Calculated properties

With HSE06 + Boltzmann transport with a constant mean free path, we obtain for Al₂Nb₃N in P4₁32 (r2SCAN structure) (remark: the same calculation in r2SCAN missed its lab check) an apparent carrier concentration from the magnitude of the mean Hall coefficient at 295 K of 0.387 ×10²² cm⁻³ and a 295 K Hall mobility per nm of MFP of 3.73 cm2/V·s.

Calculations on Ag₂Sr in Imma (r2SCAN structure, axes a < b < c) with LAK + Boltzmann transport with a constant mean free path (remark: the same calculation in r2SCAN missed its lab check) yield an apparent carrier concentration from the magnitude of the mean Hall coefficient at 295 K of 1.68 ×10²² cm⁻³ and a 295 K Hall mobility per nm of MFP of 1.97 cm2/V·s.

With r2SCAN + Boltzmann transport with a constant mean free path, we obtain for Au₂Y₃ in P4/mbm (r2SCAN structure) (remark: this method missed its lab check; the bands' parts of the mean Hall coefficient nearly cancel, so unequal scattering could change even its sign) an apparent carrier concentration from the magnitude of the mean Hall coefficient at 295 K of 2.75 ×10²² cm⁻³ and a 295 K Hall mobility per nm of MFP of 0.959 cm2/V·s.

With r2SCAN + SOC + Boltzmann transport with a constant mean free path, we obtain for Zn₄La in Cmcm (r2SCAN structure, axes c < a < b) (remark: the same calculation in r2SCAN missed its lab check) an apparent carrier concentration from the magnitude of the mean Hall coefficient at 295 K of 6.75 ×10²² cm⁻³ and a 295 K Hall mobility per nm of MFP of 0.538 cm2/V·s.

With HSE06 + Boltzmann transport with a constant mean free path, we obtain for TaH2 in Fm-3m (r2SCAN structure) (remark: the same calculation in r2SCAN missed its lab check) an apparent carrier concentration from the magnitude of the mean Hall coefficient at 295 K of 3.75 ×10²² cm⁻³ and a 295 K Hall mobility per nm of MFP of 2.23 cm2/V·s.

With LAK + Boltzmann transport with a constant mean free path, we obtain for SnPdLa in Pnma (r2SCAN structure, axes b < a < c) (remark: the same calculation in r2SCAN missed its lab check) an apparent carrier concentration from the magnitude of the mean Hall coefficient at 295 K of 3.36 ×10²² cm⁻³ and a 295 K Hall mobility per nm of MFP of 0.905 cm2/V·s.

Calculations on YGe₃ in Cmcm (r2SCAN structure, axes c < a < b) with PBEsol + Boltzmann transport with a constant mean free path (remark: the same calculation in r2SCAN missed its lab check; so anisotropic that a polycrystal's value can lie far from the mean) yield an apparent carrier concentration from the magnitude of the mean Hall coefficient at 295 K of 5.80 ×10²² cm⁻³ and a 295 K Hall mobility per nm of MFP of 0.677 cm2/V·s.

Calculations on CsCl-type ZnRh (r2SCAN structure) with LAK + Boltzmann transport with a constant mean free path (remark: the same calculation in r2SCAN missed its lab check) yield an apparent carrier concentration from the magnitude of the mean Hall coefficient at 295 K of 3.96 ×10²² cm⁻³ and a 295 K Hall mobility per nm of MFP of 2.14 cm2/V·s.

Calculations on La₄B₂CI₅ in C2/m (r2SCAN structure, axes b < c < a) with LAK + Boltzmann transport with a constant mean free path (remark: the same calculation in r2SCAN missed its lab check; without dispersion, so weakly bound layers or chains may lie too far apart; so anisotropic that a polycrystal's value can lie far from the mean; numerically unsure, as it hardly conducts in one direction) yield an apparent carrier concentration from the magnitude of the mean Hall coefficient at 295 K of 0.0255 ×10²² cm⁻³.

Calculations on Sn₃PdBa in I4mm (r2SCAN structure) with r2SCAN + Boltzmann transport with a constant mean free path (remark: this method missed its lab check; the bands' parts of the mean Hall coefficient nearly cancel, so unequal scattering could change even its sign) yield an apparent carrier concentration from the magnitude of the mean Hall coefficient at 295 K of 5.03 ×10²² cm⁻³ and a 295 K Hall mobility per nm of MFP of 0.626 cm2/V·s.

With r2SCAN + SOC + Boltzmann transport with a constant mean free path, we obtain for Sn₄RuLi in I4/mcm (r2SCAN structure) (remark: the same calculation in r2SCAN missed its lab check; so anisotropic that a polycrystal's value can lie far from the mean) an apparent carrier concentration from the magnitude of the mean Hall coefficient at 295 K of 0.636 ×10²² cm⁻³ and a 295 K Hall mobility per nm of MFP of 4.58 cm2/V·s.

Calculations on In₃Ir in Pnma (r2SCAN structure, axes c < a < b) with r2SCAN + Boltzmann transport with a constant mean free path (remark: this method missed its lab check; the bands' parts of the mean Hall coefficient nearly cancel, so unequal scattering could change even its sign) yield an apparent carrier concentration from the magnitude of the mean Hall coefficient at 295 K of 2.91 ×10²² cm⁻³ and a 295 K Hall mobility per nm of MFP of 0.997 cm2/V·s.

With HSE06 + Boltzmann transport with a constant mean free path, we obtain for AlCuPt₂ in P4/mmm (r2SCAN structure) (remark: the same calculation in r2SCAN missed its lab check) an apparent carrier concentration from the magnitude of the mean Hall coefficient at 295 K of 1.35 ×10²² cm⁻³ and a 295 K Hall mobility per nm of MFP of 2.48 cm2/V·s.

Calculations on pararammelsbergite (NiAs₂) (r2SCAN structure, axes a < b < c) with PBEsol + Boltzmann transport with a constant mean free path (remark: the same calculation in r2SCAN missed its lab check) yield an apparent carrier concentration from the magnitude of the mean Hall coefficient at 295 K of 1.17 ×10²² cm⁻³ and a 295 K Hall mobility per nm of MFP of 1.19 cm2/V·s.

With LAK + Boltzmann transport with a constant mean free path, we obtain for Bi₃Se₄ in R3̄m (r2SCAN structure) (remark: the same calculation in r2SCAN missed its lab check; without dispersion, so weakly bound layers or chains may lie too far apart; so anisotropic that a polycrystal's value can lie far from the mean) an apparent carrier concentration from the magnitude of the mean Hall coefficient at 295 K of 0.768 ×10²² cm⁻³ and a 295 K Hall mobility per nm of MFP of 2.51 cm2/V·s.

Calculations on Cu₄Zr₃Ge₂ in P6̄2m (r2SCAN structure) with r2SCAN + Boltzmann transport with a constant mean free path (remark: this method missed its lab check) yield an apparent carrier concentration from the magnitude of the mean Hall coefficient at 295 K of 0.620 ×10²² cm⁻³ and a 295 K Hall mobility per nm of MFP of 3.03 cm2/V·s.